double perovskite OsInSr₂O₆, 600 K by r²SCAN => cubic forces at classical thermal displacements percent of harmonic 22, four phonon percent of heat carrying phonons scattering 16, tunnelling percent of conductivity 27
thortveitite-type Er₂Si₂O₇, 300 K by r²SCAN => cubic forces at classical thermal displacements percent of harmonic 13, four phonon percent of heat carrying phonons scattering 12, tunnelling percent of conductivity 3
monoclinic CuNaO₂ [C2/m, #12], 600 K by r²SCAN => cubic forces at classical thermal displacements percent of harmonic 23, four phonon percent of heat carrying phonons scattering 25, tunnelling percent of conductivity 5
GeNb2O6 [Cc], at 300 K by r²SCAN => cubic forces at classical thermal displacements percent of harmonic 14, four phonon percent of heat carrying phonons scattering 4, tunnelling percent of conductivity 12
brannerite-type V₂MgO₆ [C2/m, #12], 300 K by r²SCAN+rVV10 => cubic forces at classical thermal displacements percent of harmonic 15, four phonon percent of heat carrying phonons scattering 11, tunnelling percent of conductivity 5
orthorhombic VZnO₃ [Cmcm, #63], 300 K by r²SCAN+U => cubic forces at classical thermal displacements percent of harmonic 15, four phonon percent of heat carrying phonons scattering 19, tunnelling percent of conductivity 6
AlZr₃C₂ MAX phase [P6₃/mmc, #194], 300 K by r²SCAN => cubic forces at classical thermal displacements percent of harmonic 12, four phonon percent of heat carrying phonons scattering 5, tunnelling percent of conductivity 2
monoclinic IrO₂F [Cc, #9], 600 K by r²SCAN => cubic forces at classical thermal displacements percent of harmonic 22, four phonon percent of heat carrying phonons scattering 8, tunnelling percent of conductivity 3
monoclinic Sr₆SeS₅ [C2/m, #12], 300 K by r²SCAN+rVV10 => cubic forces at classical thermal displacements percent of harmonic 18, four phonon percent of heat carrying phonons scattering 7
CsW3Cl9 [P-3], at 300 K by r²SCAN+U+rVV10 => cubic forces at classical thermal displacements percent of harmonic 18, four phonon percent of heat carrying phonons scattering 15, tunnelling percent of conductivity 15
ScSeS [P-1], at 300 K by r²SCAN => cubic forces at classical thermal displacements percent of harmonic 18, four phonon percent of heat carrying phonons scattering 7, tunnelling percent of conductivity 6
orthorhombic AlCaB₃O₇ [Cmme, #67], 600 K by r²SCAN => cubic forces at classical thermal displacements percent of harmonic 15, four phonon percent of heat carrying phonons scattering 15, tunnelling percent of conductivity 23